Calculated properties

| crystal | symmetry | theory | result | measured |
|---|---|---|---|---|
| Ti5O9 | C2/m | r²SCAN | crystallographic density D_x 4.14 g/cc; energy relative to the most stable decomposition products 34 meV atom⁻¹; cohesion energy 6.74 eV/atom; DOS at the Fermi level 0.29 per eV per atom | Ti5O9 (triclinic, P-1): density 4.31 g/cm³ (X-ray density), cohesive energy 6.5731 eV per atom (0 K) |
| Mg4CuAg3Sb4 | P-43m | r²SCANh | crystallographic density D_x 6.10 g/cc; energy relative to the most stable decomposition products 11 meV atom⁻¹ | - |
| V2W3O14 | Pmmn | r²SCAN+U | crystallographic density D_x 5.76 g/cc; energy relative to the most stable decomposition products 20 meV atom⁻¹ | - |
| NbMo2Ga | P42/mmc | r²SCAN | crystallographic density D_x 9.36 g/cc; energy relative to the most stable decomposition products 34 meV atom⁻¹; cohesion energy 5.35 eV/atom; DOS at the Fermi level 0.50 per eV per atom | - |
| CdRe2O8 | P-3m1 | optB86b-vdW | crystallographic density D_x 5.85 g/cc; energy relative to the most stable decomposition products -107 meV atom⁻¹ | CdRe2O8 (phase not stated): density 5.99 g/cm³ |
| Tm5As2S4 | P2/m | r²SCAN | crystallographic density D_x 7.33 g/cc; energy relative to the most stable decomposition products 10 meV atom⁻¹; DOS at the Fermi level 0.17 per eV per atom | - |
| Nb4C3S2 | P-3m1 | r²SCAN+rVV10 | crystallographic density D_x 6.36 g/cc; energy relative to the most stable decomposition products 30 meV atom⁻¹; cohesion energy 7.13 eV/atom; DOS at the Fermi level 0.19 per eV per atom | - |
| Zn2TiGeN4 | Pc | r²SCAN | crystallographic density D_x 5.46 g/cc; energy relative to the most stable decomposition products 17 meV atom⁻¹; cohesion energy 4.52 eV/atom | - |